First-principles data

* Pb2WO5 (space group P21/c): r2SCAN+rVV10 net moment 0.00 μB/atom
* rhombohedral AsCdGaS (space group R3m): r²SCAN net moment 0.00 μB/atom
* CsAlF4 (space group P-62m): r2SCAN+rVV10 net moment 0.00 μB/atom
* Cu2ZnSnSe2S2 (space group Pmn21): r²SCAN net moment 0.00 μB/atom
* cubic Li₃Se₄V (space group P4̄3m): r2SCAN+rVV10 net moment 0.00 μB/atom
* monoclinic Te₈V₅ (space group C2/m): r2SCAN+rVV10 net moment 0.71 μB/atom
* monoclinic Ge₄La₃Pd₇ (space group C2/m): r²SCAN net moment 0.00 μB/atom
* monoclinic GeMnNa₂O₄ (space group Pc): r²SCAN net moment 0.00 μB/atom